First-principles data

## orthorhombic Pd$_5$RuGeSi$_2$(110) slab [Amm2], 6.9 Å thick layer
r²SCAN-L results
remark: doubtful: it includes the strain energy of another functional's geometry
surface energy: 1.42 J/m²

## monoclinic Ga$_2$S$_2$Se [C2/m]
r²SCAN+D3(BJ) results
calculated band gap: 0.00 eV

## tetragonal Al$_8$Rh(100) slab [I4/mmm], 16.8 Å thick layer
SCAN+rVV10 results
density of states within about 0.2 eV of the Fermi level: 0.435 states/eV per atom

## monoclinic Ti$_8$C$_3$N$_2$ [C2/m], substitutional Bi impurity at the Ti site (BiTi) (next to 3 C and 1 N), 1/16 substitution
PBEsol results
density of states within about 0.4 eV of the Fermi level: 0.527 states/eV per atom

## orthorhombic Al$_5$GaAs$_6$ [Pmm2]
PBEsol results
lattice constant a: 4.019 Å
lattice constant b: 12.06 Å
lattice constant c: 5.669 Å

## triclinic MgP$_2$H$_{10}$O$_{10}$ [P$\bar{1}$], substitutional N impurity at the P site (NP), 1/4 substitution
rVV10 results
remark: doubtful: the cell isn't fully relaxed
calculated widest gap near the Fermi level: 4.277 eV
calculated gap between filled and empty levels: 4.277 eV

## monoclinic Ga$_3$BN$_2$As$_2$ [Cm], neutral As monovacancy (VAs) (next to 2 B and 2 Ga), calculated in a cell of 32 atoms
OFR2 results
density of states within about 0.4 eV of the Fermi level: 0.134 states/eV per atom

## Zn$_3$Au$_2$Ni, (101)-cut slab, thickness ≈ 9 Å, indices referred to the ordered cell, Ag substituted for the outermost Au
PBEsol results
work function: 4.26 eV